Computed values

Compound; Symmetry; Theory; Remark; Result
rhombohedral BaCaF2 (barium calcium fluoride); No. 166; DFT-PBEsol; -; "shear modulus (VRH average) 17.51 GPa; Young's modulus (Voigt–Reuss–Hill average) 45.97 GPa; elastic constant C11 65.19 GPa; elastic constant C12 29.52 GPa; elastic constant C13 27.35 GPa; elastic constant C33 69.72 GPa"
tetragonal intermetallic AuNi5Sn2; No. 139; SevenNet-l3i5 (machine-learned potential); -; "shear modulus (VRH average) 41.68 GPa; Young's modulus (Voigt–Reuss–Hill average) 113.8 GPa; elastic constant C11 205.2 GPa; elastic constant C12 107.5 GPa; elastic constant C13 118.5 GPa; elastic constant C33 170.9 GPa"
KSnFI2; P21/m; SevenNet-l3i5+D3(BJ) (machine-learned potential); doubtful: it relaxed to a cell whose proportions differ from the given one's by over 8%; "shear modulus (VRH average) 6.86 GPa; Young's modulus (Voigt–Reuss–Hill average) 17.74 GPa; Poisson's ratio from the Hill-averaged bulk and shear moduli 0.293"
rhombohedral Sb6WO12; No. 148; MACE-MPA-0 (machine-learned potential); -; "shear modulus (VRH average) 12.13 GPa; Young's modulus (Voigt–Reuss–Hill average) 29.91 GPa; elastic constant C11 23.04 GPa; elastic constant C12 7.76 GPa; elastic constant C13 10.34 GPa; elastic constant C33 97.05 GPa"
orthorhombic Hf2Si3C5; No. 44; PET-OMat-S (machine-learned potential); -; "shear modulus (VRH average) 113.2 GPa; Young's modulus (Voigt–Reuss–Hill average) 281.9 GPa; Poisson's ratio from the Hill-averaged bulk and shear moduli 0.245; polycrystalline longitudinal sound velocity 6.774 km s⁻¹; transverse wave speed cT in a polycrystalline solid 3.934 km s⁻¹; Debye temperature ΘD from the average sound velocity 577.8 K"
monoclinic intermetallic Pt5Cd; No. 12; MACE-MPA-0 (machine-learned potential); -; "shear modulus (VRH average) 56.68 GPa; Young's modulus (Voigt–Reuss–Hill average) 155.9 GPa; Poisson's ratio from the Hill-averaged bulk and shear moduli 0.376; polycrystalline longitudinal sound velocity 3.905 km s⁻¹; transverse wave speed cT in a polycrystalline solid 1.744 km s⁻¹; Debye temperature ΘD from the average sound velocity 231.7 K"
Ga4P2AsSb; Pmm2; PET-MAD-S 1.6+D3(BJ) (machine-learned potential); -; "shear modulus (VRH average) 41.66 GPa; Young's modulus (Voigt–Reuss–Hill average) 103.8 GPa; Poisson's ratio from the Hill-averaged bulk and shear moduli 0.246; Vickers hardness (empirical model) 6.290 GPa; polycrystalline longitudinal sound velocity 4.992 km s⁻¹; transverse wave speed cT in a polycrystalline solid 2.898 km s⁻¹"
tetragonal Zn2PBr; No. 115; DFT-PBEsol; -; "shear modulus (VRH average) 23.12 GPa; Young's modulus (Voigt–Reuss–Hill average) 60.25 GPa; elastic constant C11 106.4 GPa; elastic constant C12 22.76 GPa; elastic constant C13 36.89 GPa"
cubic intermetallic TaZn7; No. 225; PET-OMat-S (machine-learned potential); -; "shear modulus (VRH average) 32.58 GPa; Young's modulus (Voigt–Reuss–Hill average) 87.32 GPa; elastic constant C11 111.6 GPa; elastic constant C12 80.64 GPa; elastic constant C44 53.33 GPa; Poisson's ratio from the Hill-averaged bulk and shear moduli 0.340"
orthorhombic La3Bi2S (lanthanum bismuth sulfide); No. 71; PET-OMAD-S (machine-learned potential); -; "shear modulus (VRH average) 22.95 GPa; Young's modulus (Voigt–Reuss–Hill average) 60.49 GPa; Poisson's ratio from the Hill-averaged bulk and shear moduli 0.318; polycrystalline longitudinal sound velocity 3.373 km s⁻¹; transverse wave speed cT in a polycrystalline solid 1.743 km s⁻¹; Debye temperature ΘD from the average sound velocity 183.5 K"
trigonal intermetallic MgCd2Bi2; No. 164; MACE-MPA-0 (machine-learned potential); -; "shear modulus (VRH average) 12.30 GPa; Young's modulus (Voigt–Reuss–Hill average) 33.12 GPa; elastic constant C11 51.05 GPa; elastic constant C12 32.42 GPa; elastic constant C13 24.77 GPa; elastic constant C33 58.69 GPa"
AuRhTe2; R-3m; MACE-MPA-0 (machine-learned potential); -; "shear modulus (VRH average) 18.14 GPa; Young's modulus (Voigt–Reuss–Hill average) 50.17 GPa; elastic constant C11 82.85 GPa; elastic constant C12 44.83 GPa; elastic constant C13 60.20 GPa; elastic constant C33 211.1 GPa"
rhombohedral RbBaSrO6Cl; No. 160; DFT-PBEsol; -; "shear modulus (VRH average) 29.45 GPa; Young's modulus (Voigt–Reuss–Hill average) 75.78 GPa; Poisson's ratio from the Hill-averaged bulk and shear moduli 0.286; polycrystalline longitudinal sound velocity 4.606 km s⁻¹; transverse wave speed cT in a polycrystalline solid 2.519 km s⁻¹"
orthorhombic Ga2AlP2As; No. 44; PET-OMAD-S (machine-learned potential); -; "shear modulus (VRH average) 41.48 GPa; Young's modulus (Voigt–Reuss–Hill average) 104.9 GPa; Poisson's ratio from the Hill-averaged bulk and shear moduli 0.264; Vickers hardness (empirical model) 6.263 GPa; polycrystalline longitudinal sound velocity 5.693 km s⁻¹; transverse wave speed cT in a polycrystalline solid 3.224 km s⁻¹"
tetragonal intermetallic Nb3W2; No. 139; PET-OMat-S (machine-learned potential); -; "shear modulus (VRH average) 44.20 GPa; Young's modulus (Voigt–Reuss–Hill average) 123.9 GPa; elastic constant C11 307.9 GPa; elastic constant C12 165.7 GPa; elastic constant C13 162.6 GPa; elastic constant C33 304.1 GPa"
VGeP; I4mm; PET-OMAD-S (machine-learned potential); -; "shear modulus (VRH average) 134.2 GPa; Young's modulus (Voigt–Reuss–Hill average) 310.7 GPa; elastic constant C11 318.5 GPa; elastic constant C12 90.16 GPa; elastic constant C13 59.76 GPa; elastic constant C33 307.1 GPa"
NbCr2Si; Ama2; PET-OMat-S (machine-learned potential); -; "shear modulus (VRH average) 104.9 GPa; Young's modulus (Voigt–Reuss–Hill average) 269.1 GPa; Poisson's ratio from the Hill-averaged bulk and shear moduli 0.282; polycrystalline longitudinal sound velocity 7.035 km s⁻¹; transverse wave speed cT in a polycrystalline solid 3.875 km s⁻¹; Debye temperature ΘD from the average sound velocity 541.8 K"
monoclinic intermetallic VTa2Nb2; No. 12; PET-OMAD-S (machine-learned potential); -; "shear modulus (VRH average) 20.93 GPa; Young's modulus (Voigt–Reuss–Hill average) 60.18 GPa; Poisson's ratio from the Hill-averaged bulk and shear moduli 0.437; polycrystalline longitudinal sound velocity 3.979 km s⁻¹; transverse wave speed cT in a polycrystalline solid 1.328 km s⁻¹; Debye temperature ΘD from the average sound velocity 175.8 K"
BaPBiO6; P312; DFT-PBEsol; -; "shear modulus (VRH average) 41.01 GPa; Young's modulus (Voigt–Reuss–Hill average) 108.3 GPa; elastic constant C11 206.8 GPa; elastic constant C12 110.0 GPa; elastic constant C13 51.58 GPa"
cubic intermetallic RhNiIn2; No. 225; PET-OMat-S (machine-learned potential); -; "shear modulus (VRH average) 18.96 GPa; Young's modulus (Voigt–Reuss–Hill average) 54.22 GPa; elastic constant C11 129.6 GPa; elastic constant C12 127.1 GPa; elastic constant C44 57.44 GPa; Poisson's ratio from the Hill-averaged bulk and shear moduli 0.429"
Cd2SiTe4; I-42m; MACE-MPA-0+D3(BJ) (machine-learned potential); -; "shear modulus (VRH average) 10.33 GPa; Young's modulus (Voigt–Reuss–Hill average) 27.55 GPa; elastic constant C11 41.11 GPa; elastic constant C12 18.20 GPa; elastic constant C13 24.76 GPa; elastic constant C33 30.77 GPa"
orthorhombic LuSc2InN4 (lutetium scandium indium nitride); No. 47; PET-OMat-S (machine-learned potential); -; "shear modulus (VRH average) 117.8 GPa; Young's modulus (Voigt–Reuss–Hill average) 290.4 GPa; Poisson's ratio from the Hill-averaged bulk and shear moduli 0.233; polycrystalline longitudinal sound velocity 6.814 km s⁻¹; transverse wave speed cT in a polycrystalline solid 4.019 km s⁻¹; Debye temperature ΘD from the average sound velocity 572.7 K"
tetragonal intermetallic CoPt4Ni; No. 123; EAM (force field); -; "shear modulus (VRH average) 68.31 GPa; Young's modulus (Voigt–Reuss–Hill average) 187.4 GPa; elastic constant C11 360.6 GPa; elastic constant C12 185.3 GPa; elastic constant C13 214.3 GPa; elastic constant C33 266.1 GPa"
AuIn2SbTe2; I-4m2; DFT-PBEsol; -; "shear modulus (VRH average) 16.28 GPa; Young's modulus (Voigt–Reuss–Hill average) 43.80 GPa; elastic constant C11 72.46 GPa; elastic constant C12 29.11 GPa; elastic constant C13 40.54 GPa; elastic constant C33 59.84 GPa"